{"compound": "tetragonal Al2Co2RuFeTi2", "space_group": "P-4m2", "method": "HSE06 hybrid DFT", "remark": "doubtful", "calculated min. direct gap [eV]": 1.057}
{"compound": "orthorhombic CoIr2W", "space_group": "Cmcm", "method": "PBEsol+DMFT", "largest persistent d-electron local moment in the paramagnet [μB]": 0.274, "maximum short-time (τ = 0) d-shell moment [μB]": 1.490, "ratio of the quasiparticle effective mass to the band mass": 1.238}
{"compound": "triclinic Al3Sc2SiGe", "space_group": "P-1", "system": "+4.5% biaxial strain in the (001) plane", "method": "r2SCAN meta-GGA", "maximum distance from Ge to its first-shell neighbors [Å]": 3.031, "out-of-plane strain normal to (001) [%]": -2.139}
{"compound": "tetragonal Ga4Zn3Sr2Si", "space_group": "P-4m2", "system": "+0.8% biaxial strain in the (001) plane", "method": "PET-MAD-S 1.6 (machine-learned potential)", "cell volume per atom [Å^3/atom]": 20.1}
{"compound": "cubic CdUBa2O6", "space_group": "Fm-3m", "method": "MS1", "calculated bandgap energy [eV]": 2.00}
{"compound": "orthorhombic ordered BaMgSi0.5Ge0.5", "space_group": "Pmc21", "method": "r²SCAN+D3(BJ)", "calculated min. direct gap [eV]": 0.272}
{"compound": "tetragonal AlPt2Mg", "space_group": "P4/mmm", "method": "WC", "average DOS within approximately ±0.2 eV of the Fermi level [states/eV per atom]": 0.294, "average Fermi velocity [10⁵ m/s]": 7.098}
{"compound": "hexagonal Co3Si", "space_group": "P63/mmc", "system": "+2% uniaxial strain along [0001]", "method": "PBEsol+DMFT", "largest persistent d-electron local moment in the paramagnet [μB]": 0.288, "maximum short-time (τ = 0) d-shell moment [μB]": 1.441, "ratio of the quasiparticle effective mass to the band mass": 1.572}
{"compound": "LaAu6Si2", "space_group": "P4/mmm", "method": "GGA-PBEsol", "average DOS within approximately ±0.2 eV of the Fermi level [states/eV per atom]": 0.356}
{"compound": "tetragonal Fe2LaC2", "space_group": "I4/mmm", "method": "PET-OMat-S (machine-learned potential)", "B_0 [GPa]": 143}
{"compound": "orthorhombic FeSbP", "space_group": "Pmn21", "system": "on the lattice of RuSbP", "method": "r2SCAN meta-GGA", "B_0 [GPa]": 81}
{"compound": "orthorhombic carbon disulfide", "space_group": "Pbcn", "system": "at 6 GPa", "method": "HSE06+D3(BJ)", "cell volume per atom [Å^3/atom]": 18.5}
{"compound": "monoclinic Mo3Cr4", "space_group": "C2/m", "system": "+2.25% biaxial strain in the (001) plane", "method": "AM05", "average DOS within approximately ±0.2 eV of the Fermi level [states/eV per atom]": 0.807}
{"compound": "orthorhombic Co5Cu", "space_group": "Cmmm", "system": "+2.25% biaxial strain in the (100) plane", "method": "MEAM (force field)", "cell volume per atom [Å^3/atom]": 11.5}
{"compound": "Sc3Zn2In", "space_group": "P4/mmm", "method": "PET-OMat-S (machine-learned potential)", "B_0 [GPa]": 71}
{"compound": "Ga7AlTe2Se6", "space_group": "P3m1", "system": "+2% uniaxial strain along [1-100]", "method": "rev-vdW-DF2", "energy difference ΔE with respect to the unstrained lattice [meV/atom]": 2.209, "uniaxial tensile stress (negative in compression) [GPa]": 1.500}
{"compound": "orthorhombic Fe4O5", "space_group": "Cmcm", "method": "r2SCAN meta-GGA", "remark": "not the ground state", "average DOS within approximately ±0.4 eV of the Fermi level [states/eV per atom]": 0.381, "spin polarization near E_F [%]": -99.79, "max. atomic spin moment m_s [μB]": 3.910}
{"compound": "tetragonal Co2Ru10Mo3Ta", "space_group": "I4/mmm", "system": "at 2.5 GPa", "method": "r2SCAN meta-GGA", "change in cell volume [%]": -0.800}
{"compound": "Ga5P2AsSb2", "space_group": "Imm2", "method": "PET-OMAD-S (machine-learned potential)", "remark": "without LO-TO splitting", "top zone-centre optical mode [cm^-1]": 333}
{"compound": "monoclinic ordered RbSr0.5Ca0.5As0.5P0.5", "space_group": "Pm", "system": "-1.5% uniaxial strain along [100]", "method": "r2SCAN meta-GGA", "cell volume per atom [Å^3/atom]": 36.1}
{"compound": "tetragonal AlMo6Si", "space_group": "P4/mmm", "method": "PET-OMat-S (machine-learned potential)", "cell volume per atom [Å^3/atom]": 15.3}
{"compound": "Ca2TeF2", "space_group": "P-3m1", "method": "DD-r²SCANH", "calculated min. direct gap [eV]": 3.292}
{"compound": "monoclinic AgAuGe4P4", "space_group": "P2/c", "method": "GGA-PBEsol", "first-shell ⟨d⟩ at the Ge site [Å]": 2.442}
{"compound": "SrFeAlSe4", "space_group": "P4/nbm", "method": "HSE06 hybrid DFT", "max. atomic spin moment m_s [μB]": 3.853}
{"compound": "tetragonal MnAuHf", "space_group": "I4mm", "method": "HSE06 hybrid DFT", "remark": "not the ground state", "cell volume per atom [Å^3/atom]": 18.3}
{"compound": "MnPdSeS3", "space_group": "Cm", "system": "-0.8% uniaxial strain along [010]", "method": "rev-vdW-DF2", "cell volume per atom [Å^3/atom]": 17.9}
{"compound": "monoclinic Pt2Fe2V", "space_group": "C2/m", "system": "+2% uniaxial strain along [010]", "method": "r²SCAN-L", "remark": "doubtful", "net spin moment [μB/atom]": 0.88}
{"compound": "trigonal InHgCsCl6", "space_group": "P312", "method": "r2SCAN meta-GGA", "c33 [GPa]": 17.13, "c44 [GPa]": 6.33, "Poisson's ratio (Voigt–Reuss–Hill average)": 0.359, "speed of sound (longitudinal, polycrystalline) [km s⁻¹]": 2.564, "transverse acoustic velocity v_T in polycrystalline form [km s⁻¹]": 1.202, "Debye temperature from elastic wave velocities [K]": 123.7}
{"compound": "tetragonal Nb4Ta3", "space_group": "I4/mmm", "method": "r2SCAN meta-GGA", "B_0 [GPa]": 187}
{"compound": "tetragonal CdSiN2", "space_group": "I-42d", "system": "-2.4% biaxial strain in the (001) plane", "method": "GGA-PBEsol", "CBM effective mass [m0]": 0.31}
{"compound": "cubic GaScBr6", "space_group": "Fm-3m", "method": "GGA-PBEsol", "B_0 [GPa]": 37}
{"compound": "trigonal MgRaPH", "space_group": "P3m1", "method": "GGA-PBEsol", "remark": "without LO-TO splitting", "top zone-centre optical mode [cm^-1]": 941}